{"formula": "monoclinic HfO2", "sg": "P21/c", "case": "N on O's site next to S on O's site, charge 0, spin 1/2, on the O site with 4 Hf at a mean 2.20 Å and the O site with 3 Hf at a mean 2.08 Å, about C1 symmetry", "xc": "PBEsol on HSE06 geometries", "remark": "this charge is never the stable one", "net spin on all the Hf atoms [electrons]": 0.07, "net spin on all the N atoms [electrons]": 0.39, "net spin on all the O atoms [electrons]": 0.17, "net spin on all the S atoms [electrons]": 0.37}
{"formula": "HfZrO4", "sg": "Pc", "case": "Mg on Hf's site next to a vacancy of O, polar orthorhombic phase, Hf and Zr in alternate (001) planes, charge -1, spin 1/2, on the O site with 2 Hf and 1 Zr at a mean 2.11 Å, about C1 symmetry", "xc": "HSE06", "net spin on all the Hf atoms [electrons]": 0.19, "net spin on all the Mg atoms [electrons]": 0.11, "net spin on all the O atoms [electrons]": 0.36, "net spin on all the Zr atoms [electrons]": 0.34}